Crystal & Symmetry & Case & Method & Remark & Result \\
\hline
*RuCl2(CO)3 + *Si → *RuCl(CO)3 + *SiCl on Ru(0001) & - & - & r²SCAN+rVV10//rev-vdW-DF2 & this method puts whole depositions too far uphill & reaction energy E$_{rxn}$, non-interacting separate adsorbates -0.61 eV \\
a-In-Zn-O (cation ratio In:Zn = 1:2) & - & O atom (bonded to 1 In and 4 Zn; to 1 In and 3 Zn without the defect; 3.77 Å from the defect) at interstitial H (charge +1; as a hydroxyl; nearest metals Zn at 2.5 Å, Zn at 2.5 Å, In at 2.7 Å, In at 2.9 Å and Zn at 3.1 Å) & LAK on r²SCAN geometries & such values missed their lab check; a learned potential made the glass; includes a lasting rearrangement of the glass & ¹⁷O quadrupolar coupling constant C_Q 1.91 MHz \\
β-Si$_{3}$N$_{4}$(0001) (NH$_{2}$: 6.0 nm⁻², NH: 6.0 nm⁻²) & - & band of the bend of NH bonded to two Si (the higher in wavenumber of 2 such; one mode per cell) at the reacting site before the step N-H* + SiMe2(NMe2)2 → N-SiMe(NMe2)2* + CH4, lateral cell size 1.5 nm² & GGA-PBEsol & not checked against measurements; rough, from few k-points & integrated IR absorption intensity per cell, summed over both in-plane polarisations 190 km/mol \\
ligand dissociation Ir(C$_{2}$H$_{4}$)(acac)* → acac* + Ir(C$_{2}$H$_{4}$)* on the (111) facet of Ir & - & acac: acetylacetonate & rev-vdW-DF2 & this method puts whole depositions too far uphill & reaction energy E$_{rxn}$, non-interacting separate adsorbates 0.00 eV \\
amorphous In-Ga-Zn-O (In:Ga:Zn = 1:1:2) & - & In atom (bonded to 6 O; 3.46 Å from the defect) at interstitial H (charge -1; as H on metal; nearest metals Zn at 1.7 Å, In at 1.9 Å, Zn at 2.7 Å, Ga at 2.9 Å and Zn at 3.4 Å) & HSE06 on r²SCAN geometries & such values missed their lab check, which had only other elements; a learned potential made the glass; usually not the lowest form at this charge; includes a lasting rearrangement of the glass & quadrupole coupling constant C_Q of ¹¹⁵In 253 MHz \\
a-InGaZnO$_{4}$ model prepared by cooling at 270 K/ps & - & Zn atom (bonded to 4 O at 1.89 to 2.16 Å), melt-quench model no. 4, without defects & r²SCAN with semicore states & such values missed their lab check; a learned potential made the glass & electric quadrupole interaction constant C_Q(⁶⁷Zn) 40.5 MHz \\
Si(100)-(2×1):H with one H per dimer atom & - & reaction Hf(NEtMe)4 → Hf(NEtMe)3* + NEtMe* (opening one of the surface's Si-Si bonds; Hf(NEtMe)4 = tetrakis(ethylmethylamido)hafnium), lateral cell area 1.18 nm², under 10 Pa of gas & transition-state theory on r²SCAN+rVV10 & this method missed its lab check on sticking probabilities; crowded by its periodic images; with estimated vibrations & log10(A / s⁻¹) for the reaction from the adsorbed state at 250 °C 12.8; log10 of the surface reaction rate constant relative to the adsorbed state, k in s⁻¹, T = 250 °C 0.1 \\
gas-phase ion-pair formation e⁻ + GeMeBr3 → GeMeBr2⁺ + Br⁻ + e⁻ & - & - & PBE0-D3(BJ)//ωB97X-D3(BJ) & not checked against measurements & thermodynamic threshold (T = 0 K) 7.55 eV \\
W3Ni2N & P4132 & r2SCAN structure & LAK + Boltzmann transport with a constant relaxation time & the same calculation in r2SCAN missed its lab check on Hall coefficients for a constant mean free path & ordinary Hall effect (OHE) coefficient at 295 K (weak field, negative for electrons) 5.33 ×10⁻¹⁰ m³/C \\
gas-phase ion-pair formation e⁻ + GeH2(OMe2) → GeH2⁻ + Me2O⁺ + e⁻ & - & - & CCSD(T)//ωB97X-D3(BJ) & not checked against measurements & thermodynamic threshold (T = 0 K) 9.55 eV \\
SiMe3Cl adsorbed on bare α-quartz SiO2(0001), closed by siloxane bridges & - & adsorbed as the whole molecule, 0.70 per square nanometre & RPA@PBEsol//r²SCAN+rVV10 & not checked against measurements & E$_{ad}$ (negative values indicate attraction to the surface) -0.24 eV \\
clean α-Al$_{2}$O$_{3}$(0001) & - & N atom (bonded to H and 2 C, and to Al of the surface) of intact adsorbed HNMe2, at a coverage of 0.73/nm² & HSE06 ΔSCF on r²SCAN+rVV10 geometries & - & N 1s core-electron binding energy (CEBE) from the adsorbate-free substrate's vacuum level on a scale anchored to one measured line 406.39 eV \\
gas-phase dissociative electron attachment e⁻ + GaCl(NMe2) → GaCl + NMe2⁻ & - & - & CCSD(T)//ωB97X-D3(BJ) & not checked against measurements & thermodynamic threshold (T = 0 K) 0.39 eV \\
the reaction TiCpCl3* + H* → TiCpCl2* + HCl* on Si-terminated C54-TiSi2(111) & - & - & RPBE//rev-vdW-DF2 & only an estimate, as no saddle converged & E$_{act}$ vs. separately adsorbed reactants 1.60 eV \\
Zr atom dissolved interstitially in amorphous Ti$_{37}$Al$_{27}$C$_{36}$ & - & geometry-optimized from the largest cavities, site average & r²SCAN & not checked against measurements; a learned potential made the glass; the glass settled further at some sites & formation energy with μ_Zr = E(bulk Zr) -0.88 eV \\
migration of the C atom deeper into Rh at its (100) surface & - & C areal density 1.7 nm⁻², from the energetically preferred site in the top 2.15 Å to that 2.15–4.3 Å below the surface & RPBE + harmonic transition-state theory on rescaled rev-vdW-DF2 geometries and vibrations & - & log10 of the rate coefficient in 1/s at 200 °C -4.5; log10 of the rate coefficient in 1/s at 300 °C -1.4; log10 of the rate coefficient in 1/s at 400 °C 0.7 \\